Computed values

Ba(OH)Br·2H2O (P4/nmm) was studied in r²SCAN+rVV10, where its u_rms of Br along c at 298 K equals 0.134 Å and its square root of the mean-square displacement (MSD) of Br along an axis normal to c at 298 K equals 0.124 Å.

Within HSE06+SOC, AgBiSnS3 (P21/m) is found to have an intrinsic Seebeck coefficient at 600 K with DOS scattering of 108 uV/K and an intrinsic Seebeck coefficient at 900 K with DOS scattering of 29 uV/K.

Within DFT-r2SCAN, Ba3Ga(BO3)3 (R-3) is found to have a constant-volume specific heat capacity at 298 K of 0.415 J g⁻¹ K⁻¹.

Within DFT-r2SCAN, Ba3AlN3 (P63/m) is found to have an average on-site IFC (Ba) of 85 N/m, an average on-site IFC (Al) of 325 N/m and an average on-site IFC (N) of 139 N/m.